compound; space group; method; remark; result; experimental value
Mn3Co2Ge5; P-3m1, No. 164; r²SCAN; -; "maximum local moment m_max 3.56 μB; saturation magnetic polarisation Js 0.91 T; absolute spin polarisation at the Fermi level 3 %; energetic preference for ferromagnetism over the lowest-lying alternative ordering 12 meV per magnetic atom"; -
FeOBr; Pmmn, No. 59; r²SCAN+U+rVV10; -; "maximum local moment m_max 3.85 μB; saturation magnetic polarisation Js 0.00 T; energetic preference for ferromagnetism over the lowest-lying alternative ordering -107 meV per magnetic atom"; -
Mo2MnAl2B2; Cmmm, No. 65; r²SCAN; -; "maximum local moment m_max 3.22 μB; saturation magnetic polarisation Js 0.00 T; absolute spin polarisation at the Fermi level 0.00 %; energetic preference for ferromagnetism over the lowest-lying alternative ordering -115 meV per magnetic atom"; -
CoSnSi2; P4/mmm, No. 123; r²SCAN; -; "maximum local moment m_max 0.97 μB; saturation magnetic polarisation Js 0.19 T; absolute spin polarisation at the Fermi level 5 %; energetic preference for ferromagnetism over the lowest-lying alternative ordering 6 meV per magnetic atom"; -
Ni2Rh2O5; Pnma, No. 62; r²SCAN+U; -; "maximum local moment m_max 1.65 μB; saturation magnetic polarisation Js 0.00 T; energetic preference for ferromagnetism over the lowest-lying alternative ordering -6 meV per magnetic atom"; -
Mg3Co3In4; Im-3m, No. 229; r²SCAN; the magnetic order is undecided; "maximum local moment m_max 1.55 μB; saturation magnetic polarisation Js 0.00 T; absolute spin polarisation at the Fermi level 0.00 %; energetic preference for ferromagnetism over the lowest-lying alternative ordering -2 meV per magnetic atom"; -
MgVO2; R-3m; r²SCAN; -; "maximum local moment m_max 2.08 μB; saturation magnetic polarisation Js 0.00 T; energetic preference for ferromagnetism over the lowest-lying alternative ordering -343 meV per magnetic atom"; -
FeGa2Sn; C2/m, No. 12; r²SCAN; -; "maximum local moment m_max 2.79 μB; saturation magnetic polarisation Js 0.36 T; absolute spin polarisation at the Fermi level 9 %"; -
ZrFeSn2; Pmma, No. 51; r²SCAN; the magnetic order is undecided; "maximum local moment m_max 2.88 μB; saturation magnetic polarisation Js 0.39 T; absolute spin polarisation at the Fermi level 24 %; energetic preference for ferromagnetism over the lowest-lying alternative ordering 0.0 meV per magnetic atom"; -
Cr2SnO5; P2_1/c, No. 14; r²SCAN+U+rVV10; -; "maximum local moment m_max 2.38 μB; saturation magnetic polarisation Js 0.00 T; energetic preference for ferromagnetism over the lowest-lying alternative ordering -57 meV per magnetic atom"; -
Cu2MnV3S8; R-3m; r²SCAN+rVV10; -; "maximum local moment m_max 3.39 μB; saturation magnetic polarisation Js 0.39 T; absolute spin polarisation at the Fermi level 99 %; energetic preference for ferromagnetism over the lowest-lying alternative ordering 13 meV per magnetic atom"; -
Na3Mn2P3; Cmcm, No. 63; r²SCAN; -; "maximum local moment m_max 3.73 μB; saturation magnetic polarisation Js 0.00 T; energetic preference for ferromagnetism over the lowest-lying alternative ordering -249 meV per magnetic atom"; -
Ni2ZrO5; P-1, No. 2; r²SCAN+U; -; "maximum local moment m_max 1.66 μB; saturation magnetic polarisation Js 0.00 T; energetic preference for ferromagnetism over the lowest-lying alternative ordering -9 meV per magnetic atom"; -
TiNbSn2; P63/mmc; r²SCAN; the magnetic order is undecided; "maximum local moment m_max 0.51 μB; saturation magnetic polarisation Js 0.00 T; absolute spin polarisation at the Fermi level 0.00 %; energetic preference for ferromagnetism over the lowest-lying alternative ordering -2 meV per magnetic atom"; -
SrCr3Si; P2_1/m, No. 11; r²SCAN; -; "maximum local moment m_max 2.97 μB; saturation magnetic polarisation Js 0.00 T; absolute spin polarisation at the Fermi level 0.00 %"; -
Cr3SnC; Cmcm; r²SCAN; -; "maximum local moment m_max 2.39 μB; saturation magnetic polarisation Js 0.00 T; absolute spin polarisation at the Fermi level 0.00 %; energetic preference for ferromagnetism over the lowest-lying alternative ordering -146.4 meV per magnetic atom"; -
Y2NbS5; P1, No. 1; r²SCAN+rVV10; the magnetic order is undecided; "maximum local moment m_max 0.66 μB; saturation magnetic polarisation Js 0.01 T; absolute spin polarisation at the Fermi level 10 %; energetic preference for ferromagnetism over the lowest-lying alternative ordering 0.0 meV per magnetic atom"; -
Cr2CN; C2/m, No. 12; r²SCAN; -; "maximum local moment m_max 2.07 μB; saturation magnetic polarisation Js 0.00 T; absolute spin polarisation at the Fermi level 0.00 %; energetic preference for ferromagnetism over the lowest-lying alternative ordering -76 meV per magnetic atom"; -
NaSrNbVO6; Fdd2, No. 43; r²SCAN; -; "maximum local moment m_max 0.68 μB; saturation magnetic polarisation Js 0.00 T; energetic preference for ferromagnetism over the lowest-lying alternative ordering -4.4 meV per magnetic atom"; -
MnTcO3; R3c, No. 161; HSE; -; "maximum local moment m_max 4.13 μB; saturation magnetic polarisation Js 0.00 T; energetic preference for ferromagnetism over the lowest-lying alternative ordering -146 meV per magnetic atom"; -
Ni3IrO6; R3, No. 146; r²SCAN+U; -; "maximum local moment m_max 1.59 μB; saturation magnetic polarisation Js 0.35 T"; -
Zn2VO(AsO4)2; Cc, No. 9; r²SCAN+U+rVV10; -; "maximum local moment m_max 0.71 μB; saturation magnetic polarisation Js 0.00 T; energetic preference for ferromagnetism over the lowest-lying alternative ordering -2 meV per magnetic atom"; -
CuSnOF7; P1, No. 1; r²SCAN+rVV10; -; "maximum local moment m_max 1.12 μB; saturation magnetic polarisation Js 0.00 T; absolute spin polarisation at the Fermi level 0.00 %; energetic preference for ferromagnetism over the lowest-lying alternative ordering -36.9 meV per magnetic atom"; -
CuB2O4; I4_1/amd, No. 141; r²SCAN+U; -; "maximum local moment m_max 0.70 μB; saturation magnetic polarisation Js 0.00 T; energetic preference for ferromagnetism over the lowest-lying alternative ordering -55 meV per magnetic atom"; -
Cr7N; I4/mmm, No. 139; r²SCAN; -; "maximum local moment m_max 2.49 μB; saturation magnetic polarisation Js 0.00 T; absolute spin polarisation at the Fermi level 0.00 %"; -
CoWO4(CO2); Pc, No. 7; r²SCAN+U+rVV10; -; "maximum local moment m_max 2.59 μB; saturation magnetic polarisation Js 0.00 T; energetic preference for ferromagnetism over the lowest-lying alternative ordering -5.5 meV per magnetic atom"; -
BaNi2Fe8O13(TeO3)2; R3; r²SCAN+U+rVV10; -; "maximum local moment m_max 3.94 μB; saturation magnetic polarisation Js 0.00 T; energetic preference for ferromagnetism over the lowest-lying alternative ordering -212 meV per magnetic atom"; -
Cu3NiO4; P-1; r²SCAN+U; -; "maximum local moment m_max 1.64 μB; saturation magnetic polarisation Js 0.02 T"; -
FeSe2; I-42d, No. 122; r²SCAN; -; "maximum local moment m_max 2.90 μB; saturation magnetic polarisation Js 0.00 T; absolute spin polarisation at the Fermi level 0.00 %; energetic preference for ferromagnetism over the lowest-lying alternative ordering -263 meV per magnetic atom"; -
Cu15O12(AsO4)2; P-1, No. 2; r²SCAN; -; "maximum local moment m_max 0.66 μB; saturation magnetic polarisation Js 0.00 T; energetic preference for ferromagnetism over the lowest-lying alternative ordering -43.3 meV per magnetic atom"; -
Sr2Co2ScN3; P2/m, No. 10; r²SCAN; -; "maximum local moment m_max 1.43 μB; saturation magnetic polarisation Js 0.00 T"; -
rock-salt MnO; -; r²SCAN; -; "maximum local moment m_max 4.17 μB; saturation magnetic polarisation Js 0.00 T; energetic preference for ferromagnetism over the lowest-lying alternative ordering -116 meV per magnetic atom"; ordered moment 4.79 μB (for Mn)